Compound; Symmetry; Case; observed; Method; Remark; Result
AgGaTe2; R3m, #160; (11-20)-oriented surface, 4.4 Å thick layer; bulk AgGaTe2 (chalcopyrite, I-42d): band gap 1.32 eV (298 K, direct); HISS+SOC; -; theoretical band-gap energy 2.70 eV
CsRbV2N4; F-43m; -; -; vdW-DF-cx; doubtful: the cell and its end members may not have kept one structure; ΔE_mix vs. I-42d RbVN2 and I-42d CsVN2 3.649 meV atom⁻¹
Rb3FeO3; C2/m, #12; Mg on the Fe site (MgFe), 1/6 substitution; -; HSE06 hybrid DFT; -; "lattice parameter a 7.434 angstrom; b-axis length 11.58 angstrom; c 6.846 angstrom; ⟨dNN⟩ (dopant site, 4-fold coordination) 2.002 angstrom; volume change per atom 0.216 %"
CsTeSe3; P2_1/c, #14; (001)-oriented surface, 6.5 Å thick layer; -; HSE06 hybrid DFT; -; CBM depth below vacuum 3.12 eV
MgCd4Se5; -; (010) film, about 9 Å thick ({110} on the underlying cubic axes); -; PBEsol+D3; -; CBM depth below vacuum 4.25 eV
Rb6BiAsS8; P-43m, #215; -; -; revTPSS; -; formation enthalpy -0.85 eV atom⁻¹
RhAu4; -; slab model of the (101) surface, t_film ≈ 10 Å, surface ∥ parent {531}_cubic, outermost Au → Ag; -; r2SCAN meta-GGA; doubtful; N(E) within ~0.2 eV of EF 0.716 states/eV per atom
AgBi2S3F; P2_1/m, #11; (010)-oriented surface, 9.8 Å thick layer; -; HSEsol+SOC; -; theoretical band-gap energy 1.51 eV
Cr2Ti3CN4; R3m, #160; Sn on the Ti site (SnTi) (site 3 of 3), 1/12 substitution; -; DFT (PBEsol); -; substitution energy E_sub 6.47 eV
Nb2Au; Fmmm, #69; -; -; r2SCAN meta-GGA; -; mean atomic volume 17.6 A^3/atom
ZrNiCuAl; P-6m2, #187; (11-20)-oriented surface, 6.2 Å thick layer; -; r2SCAN meta-GGA; -; N(E) within ~0.2 eV of EF 0.811 states/eV per atom
V2Nb2C3Si; P3m1; Ta substituting for V (site 3 of 4), 25% Ta; -; optB88-vdW; -; N(E) within ~0.4 eV of EF 0.507 states/eV per atom